DFT results

Task: estimate the DFT-HSE06 result for the Bi_Pb defect (site 2 of 2) in LiIrPb2O6 (space group R3) (1/8 substitution).
Answer: density of states within about 0.4 eV of the Fermi level 0.214 states/eV per atom

Task: estimate the vdW-DF3-opt1 result for the Ge_Sn defect in IrSn2 (space group Fm-3m) (with 12.5% germanium).
Answer: density of states within about 0.4 eV of the Fermi level 0.441 states/eV per atom

Q: What does r2SCAN+rVV10 give for the Hf_Zr defect in Zr2PbO2 (space group I4/mmm) (with 10% hafnium)?
A: The density of states within about 0.4 eV of the Fermi level is 0.414 states/eV per atom.

Q: What does DFT-r2SCAN give for Mg4AuO5 (space group I4/m)?
A: The density of states within about 0.4 eV of the Fermi level is 0.107 states/eV per atom.

Q: What does DFT-PBEsol give for the Cu_Au defect in TiAu2Al (space group Fm-3m) (1/16 substitution)?
A: The density of states within about 0.4 eV of the Fermi level is 0.639 states/eV per atom.

Q: What does DFT-HSE06 give for the Cu_Ir defect (next to 1 Cr and 11 Ir) in CrIr8 (space group I4/mmm) (1/24 substitution)?
A: The density of states within about 0.4 eV of the Fermi level is 0.660 states/eV per atom.

Task: estimate the DFT-r2SCAN result for BaSrMg2Co2Ga4 (space group P4/mmm).
Answer: density of states within about 0.4 eV of the Fermi level 0.539 states/eV per atom

Task: estimate the r2SCAN-L result for the neutral O_i defect in BaPdGa (space group P63/mmc) (calculated in a cell of 24 atoms).
Answer: density of states within about 0.4 eV of the Fermi level 0.704 states/eV per atom

Q: What does DFT-PBEsol give for Sb substituting for Si in SrPd2GaSi (space group P4/nmm) (1 in 8)?
A: The density of states within about 0.4 eV of the Fermi level is 0.541 states/eV per atom.

Q: What does DFT-HSE06 give for the neutral O_i defect in Nb5S2 (space group I4/mmm) (calculated in a cell of 35 atoms)?
A: The density of states within about 0.4 eV of the Fermi level is 0.488 states/eV per atom.

Q: What does DFT-HSE06 give for Co3N (space group P6322) (remark: doubtful: the cell isn't fully relaxed)?
A: The density of states within about 0.4 eV of the Fermi level is 0.204 states/eV per atom, the spin polarisation near the Fermi level is -69.04 % and the largest spin moment on one atom is 2.110 μB.

Task: estimate the r2SCAN+rVV10 result for the neutral Va_Rh defect (14-fold site) in CrRh4Ga3 (space group R-3m) (calculated in a cell of 32 atoms).
Answer: density of states within about 0.4 eV of the Fermi level 0.463 states/eV per atom, spin polarisation near the Fermi level 45.52 %, net spin moment of the cell 14.29 μB and largest spin moment on one atom 3.402 μB